r2SCAN predicts that Li2FeN2 (space group Ibam) (without spin polarization) has a volumetric mass density of 3.39 g/cc, a cohesive energy (E_coh) of 3.81 eV/atom and a density of states at the Fermi energy of 0.615 per eV per atom.

r2SCAN predicts that copper germanium selenide (space group Cm) has a magnetization M of 0.0 μ_B/atom.

PBE predicts that NaGd5S8 (space group I-4) has a ΔH_f of -2.0 eV/atom.

r2SCANh predicts that LiZn2GaO4 (space group Pc) has a magnetization M of 0.0 μ_B/atom.